According to r²SCAN, Zr4Ti2BSb2 (Amm2) (+2% biaxial strain in the (100) plane) has a volume per atom of 20 Å3/atom. At the MACE-MPA-0 (machine-learned potential) level, Au1 O6 Sb1 Sr2 (C2/m) shows a minimum optical phonon frequency ω_min at the Γ point (imaginary modes negative) of 81.14 cm-1.